Computed values

Task: estimate the transition-state theory on rev-vdW-DF2//r2SCAN+rVV10 result for the reaction (O)2BCl* + H2O → (O)2B(OH)* + HCl (co-reactant's ligand exchange; following O-H* + BCl3 → O-BCl2* + HCl and then O-H* + O-BCl2* → (O)2BCl* + HCl; the grafted B is bonded to two O of the surface) on a-SiO2 surface with an areal OH density of 4.1 × 10¹⁴ cm⁻² (1.45 nm² cell) (remark: r2SCAN+rVV10 missed its lab check on barriers; one patch of a glass that a learned potential made).
Answer: log10 k for the surface reaction of the adsorbed reactant (k in s⁻¹, 300 °C) 9.8 and log10 k for the surface reaction of the adsorbed reactant (k in s⁻¹, 400 °C) 10.2

Q: What does transition-state theory on rev-vdW-DF2//r2SCAN+rVV10 give for the reaction Si3H8(g) → Si3H7* + H* (dissociative adsorption; Si3H7 goes to the Si rest atom and H to the Si adatom) at an adatom and the nearest rest atom (bare Si and bare Si) on clean Si(111)-2×2 adatom surface (1.54 nm² cell) (remark: r2SCAN+rVV10 missed its lab check on barriers; a lower path may exist)?
A: The log10 k (s⁻¹) for barrier crossing from the adsorbed state, 800 °C is 9.1 and the log10 k (s⁻¹) for barrier crossing from the adsorbed state, 1000 °C is 9.5.

Q: What does transition-state theory on rev-vdW-DF2//r2SCAN+rVV10 give for the reaction I* + H* → HI(g) (recombinative desorption) at two bonded surface atoms (Ge-I and Ge-H) on otherwise H-terminated Ge(110) (1.36 nm² cell) (remark: r2SCAN+rVV10 missed its lab check on barriers; the products lie above the transition state)?
A: The log₁₀ of the first-order rate constant for barrier crossing at 300 °C, in s⁻¹ is -0.8, the log₁₀ of the first-order rate constant for barrier crossing at 400 °C, in s⁻¹ is 1.3 and the log₁₀ of the first-order rate constant for barrier crossing at 500 °C, in s⁻¹ is 2.9.

Q: What does transition-state theory on r2SCAN+rVV10 give for the reaction O-H* + (O)2Zr(C5H5)(NMe2)* → (O)3Zr(C5H5)* + HNMe2 (later ligand exchange; following O-H* + ZrCp(NMe2)3 → O-Zr(C5H5)(NMe2)2* + HNMe2 and then O-H* + O-Zr(C5H5)(NMe2)2* → (O)2Zr(C5H5)(NMe2)* + HNMe2; the grafted Zr is bonded to three O of the surface) on (0001) surface of α-Al2O3, hydroxylated with 15.3 bridging OH per nm² (1.37 nm² cell) (remark: this method missed its lab check on barriers; a higher saddle may lie on the way; the products lie above the transition state; the proton has already passed before the step; the saddle may be that of another motion; the starting fragment isn't quite the equation's)?
A: The base-10 logarithm of the rate constant in s⁻¹ for crossing the activation barrier at 100 °C is 3.3, the base-10 logarithm of the rate constant in s⁻¹ for crossing the activation barrier at 200 °C is 5.6, the base-10 logarithm of the rate constant in s⁻¹ for crossing the activation barrier at 300 °C is 7.1 and the base-10 logarithm of the rate constant in s⁻¹ for crossing the activation barrier at 400 °C is 8.1.

Q: What does transition-state theory on rev-vdW-DF2//r2SCAN+rVV10 give for the reaction N-H* + Al(OMe)3 → N-Al(OMe)2* + MeOH (first ligand exchange) on (0001)-oriented beta-Si3N4 with surface concentrations of 6.0 NH2/nm2 and 6.0 NH/nm2 (1.50 nm² cell) (remark: r2SCAN+rVV10 missed its lab check on barriers; a higher saddle may lie on the way; a lower path may exist)?
A: The log10 k for the surface reaction of the adsorbed reactant (k in s⁻¹, 100 °C) is -7.3, the log10 k for the surface reaction of the adsorbed reactant (k in s⁻¹, 200 °C) is -3.4, the log10 k for the surface reaction of the adsorbed reactant (k in s⁻¹, 300 °C) is -0.9 and the log10 k for the surface reaction of the adsorbed reactant (k in s⁻¹, 400 °C) is 0.9.

Task: estimate the transition-state theory on HSE06-D3(BJ)//r2SCAN+rVV10 result for the ligand transfer F* + AlCl(CH3)2 → CH3* + AlFCl(CH3), which hands CH3 to a top La atom (originally bonded to 9 F; already with 1 CH3 in place of as many F) on LaF3(0001) slab (1.33 nm² cell) (remark: r2SCAN+rVV10 missed its lab check on barriers; a higher saddle may lie on the way; a lower path may exist; the products lie above the transition state).
Answer: log10 k (k in s⁻¹) at 150 °C, starting from the adsorbed state -12.8, log10 k (k in s⁻¹) at 250 °C, starting from the adsorbed state -8.0 and log10 k (k in s⁻¹) at 350 °C, starting from the adsorbed state -4.7